Computed values

When BH₃ adsorbed on Mo(321) with an I precoverage of 6.3 nm⁻² (supercell area of 1.11 nm²) is calculated with rev-vdW-DF2, the net adsorbate charge (Bader partitioning of the electron density) is -0.79 e, the work function change upon adsorption, ΔΦ is 0.11 eV and the wavenumber of the stiffest harmonic adsorbate mode is 1991 cm-1.
When SiH(CH₃)₃ adsorbed on Ru(0001) with an F precoverage of 11.8 nm⁻² (supercell area of 1.02 nm²) is calculated with rev-vdW-DF2, the net adsorbate charge (Bader partitioning of the electron density) is 0.40 e, the work function change upon adsorption, ΔΦ is -1.14 eV and the wavenumber of the stiffest harmonic adsorbate mode is 3074 cm-1.